[r2SCAN + spin-orbit coupling] Sr2Pd2Al in #43, r2SCAN-relaxed structure, c < a < b: product ρλ of resistivity and mean free path (constant mean free path, along a) = 35.2 ×10⁻¹⁶ Ω m², product ρλ of resistivity and mean free path (constant mean free path, along b) = 21.6 ×10⁻¹⁶ Ω m², product ρλ of resistivity and mean free path (constant mean free path, along c) = 41.2 ×10⁻¹⁶ Ω m², product ρλ of resistivity and mean free path (constant mean free path, from the conductivity's mean over directions) = 30.3 ×10⁻¹⁶ Ω m²
[r²SCAN] L10 NbIr (remark: not checked against measurements; the phonons aren't converged; the lattice has imaginary phonons at 295 K in one or more functionals): product ρλ of resistivity and mean free path (constant mean free path, along a) = 5.72 ×10⁻¹⁶ Ω m², product ρλ of resistivity and mean free path (constant mean free path, along c) = 6.24 ×10⁻¹⁶ Ω m², product ρλ of resistivity and mean free path (constant mean free path, averaged over directions) = 5.89 ×10⁻¹⁶ Ω m²